Calculated properties

When In2SnS (I-42d) is calculated with r2SCAN+rVV10, the mean phonon frequency (In) is 107 cm-1, the mean phonon frequency (Sn) is 123 cm-1 and the mean phonon frequency (S) is 210 cm-1.

We ran r²SCAN on hexagonal perovskite rubidium magnesium hydride (P6_3/mmc) (temp. 300 K) and found that its cubic forces at classical thermal displacements percent of harmonic is 20, its four phonon percent of heat carrying phonons scattering is 7 and its tunnelling percent of conductivity is 4.

When TbAuSn (P6_3mc) is calculated with HSE06, the undoped conductivity over relaxation time (300 K) is 56 ×10¹⁸ per Ω m s, the undoped conductivity over relaxation time (600 K) is 57 ×10¹⁸ per Ω m s and the undoped conductivity over relaxation time (900 K) is 60 ×10¹⁸ per Ω m s.

We ran r²SCAN on ZnGaAlF6 (P312) and found that its highest phonon frequency is 645 cm-1, its highest longitudinal phonon frequency at gamma is 645 cm-1, its mean phonon frequency is 281 cm-1, its Debye temperature of the mean phonon frequency is 538 K, its widest phonon gap is 54 cm-1 and its zero point energy is 52.2 meV/atom.